Simulation summary

Q: What does GGA-PBEsol give for Sc5NiAg4 (110) in P4/mmm (6.9 Å film)?
A: The average DOS within approximately ±0.2 eV of the Fermi level is 1.022 states/eV per atom.

Task: estimate the HSE result for Sr2Ag (100) in Pnma (8.8 Å film).
Answer: average DOS within approximately ±0.2 eV of the Fermi level 0.681 states/eV per atom

Task: estimate the vdW-DF3-opt1 result for LaY2Ni4Zn2 (010) in C2/m (6.2 Å film).
Answer: average DOS within approximately ±0.2 eV of the Fermi level 0.730 states/eV per atom

Task: estimate the vdW-DF3-opt1 result for Pt2B in Pnnm.
Answer: average DOS within approximately ±0.2 eV of the Fermi level 0.232 states/eV per atom

Task: estimate the HSE result for Sc2Pd4ZnIn in R-3m.
Answer: average DOS within approximately ±0.2 eV of the Fermi level 0.421 states/eV per atom

Q: What does HSE give for TiCoAs (010) in Pnma (3.7 Å film)?
A: The average DOS within approximately ±0.2 eV of the Fermi level is 0.675 states/eV per atom.

Task: estimate the N12 result for the (100) surface of SrLa5In6 in Immm (8.3 Å film).
Answer: average DOS within approximately ±0.2 eV of the Fermi level 1.179 states/eV per atom

Task: estimate the GGA-PBEsol result for HfPd2Cu (110) in P4/mmm (4.7 Å film) (remark: doubtful).
Answer: average DOS within approximately ±0.2 eV of the Fermi level 0.429 states/eV per atom

Task: estimate the r²SCAN result for a (010)-oriented film of HfIn2 (about 14 Å thick, with Cd for the outermost In).
Answer: average DOS within approximately ±0.2 eV of the Fermi level 0.526 states/eV per atom

Q: What does r²SCAN give for TaH2 (111) in Fm-3m (20.8 Å film)?
A: The average DOS within approximately ±0.2 eV of the Fermi level is 0.315 states/eV per atom.

Q: What does r²SCAN give for the (001) surface of Ta3Ga2N in P4132 (3.5 Å film)?
A: The average DOS within approximately ±0.2 eV of the Fermi level is 0.607 states/eV per atom.

Task: estimate the GGA-PBEsol result for a (0001) film of Au3Cu (about 12 Å thick ({0001} on the underlying hexagonal axes), with Zn for the outermost Au) (remark: doubtful).
Answer: average DOS within approximately ±0.2 eV of the Fermi level 0.348 states/eV per atom